DFT results

[MS2] RuRh2 (P-3m1): average DOS within approximately ±0.4 eV of the Fermi level = 1.070 states/eV per atom
[HSE06 hybrid DFT] YPt6Ga (P4/mmm): average DOS within approximately ±0.4 eV of the Fermi level = 0.488 states/eV per atom
[WC] tetragonal GaAuNi2 (P4/mmm): average DOS within approximately ±0.4 eV of the Fermi level = 0.708 states/eV per atom
[DFT (PBEsol)] tetragonal MoTiBa2O6 (I4/mmm): average DOS within approximately ±0.4 eV of the Fermi level = 0.327 states/eV per atom